| Crystal | Symmetry | Theory | Remark | ΔEf [eV atom⁻¹] |
|---|---|---|---|---|
| HgMg3STe3 | P3m1 | MACE-MPA-0 (machine-learned potential) | - | -0.80 |
| Al1 Lu1 | Pm-3m | SCAN+rVV10 | - | -0.41 |
| CuAu-ordered copper aluminum diselenide | P-4m2 | rev-vdW-DF2 | doubtful: it includes the strain energy of another functional's geometry | -0.54 |
| K7NaSe4 | P-43m | PET-OMAD-S (machine-learned potential) | - | -1.07 |
| ZrTi2CuGa2 | I4/mmm | BEEF-vdW | - | -0.33 |
| Al4 Nb1 W3 | Pm | HSE06 hybrid DFT | - | -0.06 |
| Ag1 Ga1 Mg1 Te3 | Cm | SCAN | doubtful: it includes the strain energy of another functional's geometry | -0.48 |
| Ge7 Si3 | Imm2 | vdW-DF3-opt2 | doubtful: it includes the strain energy of another functional's geometry | 0.02 |
| Al5 In1 N6 | P3m1 | DFT-LDA | doubtful: it includes the strain energy of another functional's geometry | -1.45 |
| Au2 Ba1 Cu3 | P6/mmm | HSE06 hybrid DFT | - | -0.25 |
| Ca1 Cd1 Cu4 | F-43m | mBEEF | - | -0.15 |
| Br1 Cl5 K1 V1 | Imm2 | DFT (PBEsol) | - | -1.26 |